{"compound": "ordered Hf₀.₇₅Zr₀.₂₅N", "space_group": "Cm, #8", "system": "Cᵢ⁰, 40-atom simulation cell, with respect to the elemental phases", "method": "r2SCAN", "remark": "doubtful: it includes the strain energy of another functional's geometry", "formation enthalpy [eV]": 4.04}
{"compound": "(100) In₂BAs₃ surface", "space_group": "Imm2, #44", "system": "7.8 Å slab", "method": "PBEsol", "VBM depth below vacuum [eV]": 4.80}
{"compound": "(11-20) MgZn₂Se₃ surface", "space_group": "P3m1, #156", "system": "4.1 Å slab", "method": "LDA", "E_vac − E_CBM [eV]": 3.57}
{"compound": "double perovskite cesium silver antimony chloride", "system": "Csᵢ⁰, 30-atom simulation cell, with respect to the elemental phases", "method": "PBE", "formation enthalpy [eV]": 0.14}
{"compound": "InGa₂Al₂As₅", "space_group": "Cm, #8", "method": "SevenNet-l3i5 (machine-learned potential)", "formation enthalpy [eV/atom]": -0.38}
{"compound": "3C-SiC", "space_group": "F-43m", "method": "GW (G₀W₀@PBEsol)", "calculated energy band gap [eV]": 2.22, "measured": "band gap = 2.2 eV (3C, bulk)"}
{"compound": "HfZrSi4", "space_group": "Pmma", "system": "(100) surface, 7.3 Å film", "method": "MACE-MPA-0 (machine-learned potential)", "γ_surf [J m-2]": 1.83}
{"compound": "(110) RuNi surface", "space_group": "P4/mmm, #123", "system": "5.4 Å slab", "method": "PBEsol", "γ_surf [J m-2]": 2.93}